mBEEF gives V₂CSn MAX phase [P6₃/mmc, no. 194] a formation energy of -0.37 eV/atom.
r2SCAN gives trigonal In₄P₂AsSb [P3m1, no. 156] a formation energy of -0.30 eV/atom.
SOGGA predicts that tetragonal In₂GeTe [I4̄2d, no. 122] has a formation energy of -0.06 eV/atom.
revTPSS gives orthorhombic MgHN [Ama2, no. 40] a formation energy of -0.57 eV/atom.
PET-MAD-S 1.6 (machine-learned potential) gives tetragonal MgY₂Ag [P4/mmm, no. 123] a formation energy of -0.22 eV/atom.
r2SCAN gives A15 Ta₃Pt a formation energy of -0.45 eV/atom.
PBEsol predicts that triclinic LuMoO₄F [P1̄, no. 2] has a formation energy of -2.82 eV/atom.
HSE06 gives tetragonal MoCo₂B₂ [I4/mmm, no. 139] (remark: doubtful: it includes the strain energy of another functional's geometry) a formation energy of -0.05 eV/atom.
vdW-DF2 gives tetragonal LaTi₂Ir₂ [I4/mmm, no. 139] a formation energy of -0.93 eV/atom.
MACE-MPA-0 (machine-learned potential) predicts that rhombohedral PdAgO₂ [R3̄m, no. 166] has a formation energy of -0.39 eV/atom.
vdW-DF-cx predicts that LaPdSi [P-6m2] (remark: doubtful: it relaxed to a cell whose proportions differ from the given one's by over 8%) has a formation energy of -0.89 eV/atom.
HSE06 predicts that cubic Zr₆GaSb [Pm3̄, no. 200] (remark: doubtful: it includes the strain energy of another functional's geometry) has a formation energy of -0.38 eV/atom.
r2SCAN predicts that W2IrPt [P4/mmm] has a formation energy of -0.24 eV/atom.
OFR2 gives Sr4SnTe5 [R-3m] a formation energy of -1.54 eV/atom.
PBEsol gives rhombohedral Y₂LuAlO₆ [R3̄, no. 148] a formation energy of -3.41 eV/atom.
OFR2 gives orthorhombic Ba₂SrCa [Cmmm, no. 65] (remark: doubtful: it includes the strain energy of another functional's geometry) a formation energy of 0.03 eV/atom.